Computed values

crystal	theory	remark	intralayer hop rate per path on the terrace, 25 °C [s⁻¹]	intralayer hop rate per path on the terrace, 100 °C [s⁻¹]	intralayer hop rate per path on the terrace, 250 °C [s⁻¹]	intralayer hop rate per path on the terrace, 400 °C [s⁻¹]
a single Ni adatom at a B step (with a triangular microfacet) of Ru(0001)	transition-state theory on r2SCAN+rVV10 with PBEsol's prefactor	this method missed its lab check on barriers; the program warned about an electronic state; the slab's magnetism may be an artefact	9.3e+07	7.6e+08	8.5e+09	3.2e+10